Simulation summary

Mo3Te4 (space group #148), molybdenum-site chromium, 1 out of 12 by DFT (r2SCAN) -> length of lattice vector a 10.30 Å, lattice constant c 11.84 Å, ⟨d_NN⟩ (dopant site, 9-fold coordination) 2.681 Å, ΔV/V (per-atom volumes) -1.025 %
perovskite ZnGeO3 (space group #62) by DFT (PBEsol) -> Voigt–Reuss–Hill shear modulus 106.8 GPa, VRH-averaged elastic modulus E 275.4 GPa, polycrystalline Poisson's ratio ν (Hill average) 0.289, polycrystalline longitudinal elastic wave velocity v_l 7.384 km/s, transverse sound velocity v_t of the polycrystalline aggregate 4.021 km/s, θ_D from the mean sound velocity 633.8 K